Calculated properties

| Compound | Space group | System | Method | Remark | Result |
|---|---|---|---|---|---|
| orthorhombic MgS (magnesium sulphide) | Pmmn, no. 59 | neutral S_{i} center, 72-atom host supercell, S-rich regime | r²SCAN+D4 | - | defect formation energy 0.4 eV |
| monoclinic CdHg7S4Se4 | Pm, no. 6 | neutral V_{Hg} center (site 3 of 7), 32-atom host supercell, chemical potentials taken from the elemental phases | r²SCAN | - | defect formation energy 2.3 eV |
| Hf3C | P6322 | - | DFT-LDA | doubtful: it includes the strain energy of another functional's geometry | energy of formation -0.4 eV/atom |
| (101)-oriented tetragonal Ti3FeRh2 surface | P4/mmm, no. 123 | 5.6 Å thick film | HISS | - | work function 3.5 eV |
| rhombohedral Cu3Si2 | R-3m, no. 166 | neutral V_{Cu} center (next to 6 Cu and 6 Si), simulation box of 35 atoms | HSE | - | density of states within about 0.4 eV of the Fermi level 0.255 states/eV per atom |
| (100)-oriented tetragonal Ba2MgS2I2 surface | I4/mmm, no. 139 | 9.9 Å thick film | HSE | - | ionization energy 5.6 eV |
| Ga5P3Sb2 | Imm2 | (100) surface, 8.1 Å film | r²SCAN+D3(BJ) | - | calculated band gap 1.2 eV |
| orthorhombic Ru2AgCu3 | Amm2, no. 38 | - | SevenNet-0 (machine-learned potential) | - | energy of formation 0.4 eV/atom |
| (11-20)-oriented trigonal Hf3Co2NiSi3 surface | P3m1, no. 156 | 5.9 Å thick film | r²SCAN+rVV10 | - | surface energy 2.2 J/m2 |
| hexagonal Nb4ZnSnC2 | P-6m2, no. 187 | - | HSE | - | density of states within about 0.2 eV of the Fermi level 0.422 states/eV per atom |
| Ta2Pt3S2Se8 | P-1 | Sb substituting for Ta, 1 in 4 | optB88-vdW | doubtful: it includes the strain energy of another functional's geometry | substitution energy 2.5 eV |
| monoclinic PbBiO2F | P2_1/m, no. 11 | - | GGA-PBEsol | - | elastic Debye temperature 180.7 K |
| tetragonal Pt4Cu5 | I4/mmm, no. 139 | - | MACE-MPA-0 (machine-learned potential) | - | bulk modulus 175 GPa |
| orthorhombic Mg5Si3 | Fmmm, no. 69 | Ge_{Si} center (5-fold site), 1 in every 12 substituted | DFT-LDA | - | substitution energy -0.2 eV |
| (100)-oriented monoclinic AuAg4In surface | C2/m, no. 12 | 13.0 Å thick film | GGA-PBEsol | - | work function 4.3 eV |
| cubic Fe3Al (triiron aluminide) | Fm-3m, no. 225 | Sc_{Al} center, 1 in every 8 substituted | r²SCAN+rVV10 | - | substitution energy 0.9 eV |